Simulation summary

compound  system  method  remark  E_t − E_v (+2/+1), a-La₂O₃ [eV]
an O vacancy near the interface of amorphous La2O3 on amorphous SiO2  4.6 Å into the amorphous SiO2 from interface 2, at a site bonded to 2 Si  TASK  one site in one model; one charge is only metastable; the defect moves or rebonds away from this site; includes a wider rearrangement of the stack; not converged with the cell's size; an unsure charge correction; the same calculation in HSE06 missed its lab check  6.27